H2* → 2 H* on (CH3)3CN-precovered Mo(321) (3.0 (CH3)3CN/nm²), 1.67 nm² cell by harmonic transition-state theory on optB88-vdW//rev-vdW-DF2 (remark: the same calculation in rev-vdW-DF2 missed its lab check on clean surfaces' barriers; the layer has a lower arrangement that the search missed; the layer rearranges into a higher form than its reference, and a lower one may exist; the search may have missed a lower arrangement of the layer) -> base-10 logarithm of the per-site reverse rate constant in s⁻¹ at 300 °C and unit coverages 0.1, common logarithm of the reaction probability per surface collision from the gas phase at 300 °C, layer blocking not included -0.7